Task: estimate the ωB97X-D3(BJ) result for the pre-reaction complex of the gas-phase oxidative addition IrH(PF3)3 + CH3OH → IrH2(CH3O)(PF3)3 (calculated as a singlet).
Answer: O–H distance (bond broken in the reaction) 0.96 Å, O–H Mayer BO (bond cleaved in the reaction) 0.95, Ir–O distance (bond formed in the reaction) 2.39 Å, Mayer bond index of the Ir-O bond that the reaction creates 0.18, Ir–H distance (bond formed in the reaction) 2.81 Å and Mayer bond index of the Ir-H bond that the reaction creates 0.00